Simulation summary

Compound; Space group; Case; Theory; Remark; Result; expt.
ThAs; Fm-3m; -; r²SCAN; -; net moment 0.0 μB/atom; -
GaSiO3(110); I4_1/a, no. 88; -; r²SCAN; -; surface energy 0.8 J/m2; -
Hg2SrSe2S; Cmc2_1, no. 36; -; r²SCAN+rVV10; -; calculated band gap 1.2 eV; -
GaFe3Si2(112); P4/mmm, no. 123; treated as non-magnetic; r²SCAN; -; surface energy 2.4 J/m2; -
ZnInAlS4; I-4; -; HSE06; -; "calculated least direct gap 3.29 eV; calculated band gap with spin-orbit coupling 3.27 eV"; -
Mn2SrP2; P-3m1, no. 164; -; r²SCAN; -; volume 21 Å³/atom; -
AlSiTe; P-3m1; -; HSE06; -; calculated band gap 1.5 eV; -
Ca2Si2AsP3; C2; -; r²SCAN; -; energy of formation -0.8 eV/atom; -
NpCdO4; C2/m, no. 12; -; r²SCAN; -; bulk modulus 143 GPa; -
Co2TiGa; Fm-3m; -; r²SCAN; -; "density 7.94 g/cm³; energy above competing phases -77 meV/atom; cohesive energy 4.75 eV/atom; states at Fermi level 0.26 per eV per atom"; -
1T-HfSe2; -; -; r²SCAN; -; "density 7.04 g/cm³; energy above competing phases -231 meV/atom; cohesive energy 5.39 eV/atom"; density 7.46 g/cm³
Au5Pt4; I4/mmm, no. 139; -; r²SCAN, from the optical spectrum; -; plasma energy of the free electrons 6.27 eV; -
TiO2-II; Pbcn; -; r²SCANh; -; energy of formation -3.4 eV/atom; TiO2 (phase not stated): formation enthalpy -912 kJ/mol (rhombic form)
gamma-In2Se3; -; -; r²SCAN+rVV10 with independent particles and HSE06's gap, where absorption reaches 1 per μm; -; photon energy at which absorption reaches 1 per μm 2.11 eV; -
PtGeSe; Pca2_1, no. 29; -; r²SCAN; -; "lattice thermal conductivity along a at 300 K by the Boltzmann equation in r2SCAN 15.62 W/(m K); lattice thermal conductivity along b at 300 K by the Boltzmann equation in r2SCAN 12.29 W/(m K); lattice thermal conductivity along c at 300 K by the Boltzmann equation in r2SCAN 17.17 W/(m K); free path beyond which half of the heat is carried at 300 K by the Boltzmann equation in r2SCAN 126.6 nm; mean lattice thermal conductivity with one isotope of each element at 300 K by the Boltzmann equation in r2SCAN 15.51 W/(m K); share of the heat-carrying phonons' scattering that is by four-phonon collisions at 300 K by the Boltzmann equation in r2SCAN 2.0 %"; -
CdCu2SiTe2S2; Fmm2, no. 42; -; Boltzmann equation in r²SCAN; -; "share of the lattice thermal conductivity that is tunnelling between modes at 300 K by the Boltzmann equation in r2SCAN 3.63 %; ratio of the lattice thermal conductivity in r2SCAN at 300 K in the best direction to that in the worst 1.36; lattice thermal conductivity in r2SCAN at 300 K in the worst direction 2.00 W/(m K); mean width of the phonons, as a share of their frequency, in r2SCAN at 300 K 3.5 %; mean lattice thermal conductivity at 300 K by the Boltzmann equation in r2SCAN 2.39 W/(m K)"; -
antiperovskite CuMn3N; Pm-3m, no. 221; -; r²SCAN+DMFT at 600 K with a fixed double counting; -; "resistivity's change with a tenth of the assumed scattering rate 1 %; paramagnet's power factor at 600 K by DMFT 0.0 μW/(cm K²); electrons' thermal conductivity at 600 K by DMFT 6.45 W/(m K)"; -
Zr2ZnSb3; P-4m2; -; Meep, on r²SCAN+rVV10; -; "wire-grid extinction ratio at 193 nm 16.8 dB; wire-grid transmittance at 193 nm 32 %"; -
MoTa3; Cmmm, no. 65; -; r²SCAN; -; "density 15.28 g/cm³; energy above competing phases 68 meV/atom; cohesive energy 7.38 eV/atom; states at Fermi level 0.98 per eV per atom"; -
HfBa2O4; I4/mmm, no. 139; -; r²SCAN, at 300 K with vibrations; -; volume at 300 K with vibrations by r2SCAN 16.90 Å³ per atom; -
CoCu2SiO5; P2_1, no. 4; -; r²SCAN+U; -; volume 11 Å³/atom; -
Zn3SeS2; P3m1; -; MPB, on r²SCAN with the gap of HSE06; -; least pitch of two waveguides at 532 nm 628 nm; -
MoB2; P6_3/mmc, no. 194; -; r²SCAN+rVV10; -; "shear modulus 236 GPa; Young's modulus 560 GPa"; MoB2 (phase not stated): Young's modulus 569 GPa
Tc4Al11; P-1; (012) surface; r²SCAN; -; surface energy 2.0 J/m2; -
Nd2Rh3Al9; Cmcm; -; PBEsol; -; PBEsol gap of the bands other than f, at the valence in the Hubbard-I limit 0.0 eV; -
Cr2Mn3Ge3O12; Ia-3d, no. 230; -; harmonic phonons (r²SCAN+U, with PBEsol+U's Born charges); -; "root-mean-square displacement of O along one axis at 298 K by r2SCAN+U 0.082 Å; mean frequency of O's phonons by r2SCAN+U 464 cm⁻¹"; -
ZnZr6Te2; P-62m, no. 189; -; r²SCAN; -; resistivity at 300 K of a square wire 8 nm wide in r2SCAN 83.4 μΩ cm; -
SnNa4Ge2S6(10-1); C2, no. 5; -; r²SCAN; -; surface energy 0.4 J/m2; -
Y3Ni3Sb4; I-43d; -; r²SCAN+rVV10; -; bulk modulus 91 GPa; -
SrZnCoP2O8; P-1, no. 2; -; r²SCAN+U; -; calculated band gap 3.5 eV; -
ZrRhSb; F-43m; -; HSE06; -; "calculated least direct gap 2.53 eV; density 8.53 g/cm³; energy above competing phases -336 meV/atom"; -
Ga7Li2(11-1); Cm, no. 8; -; r²SCAN; may be polar; surface energy 0.8 J/m2; -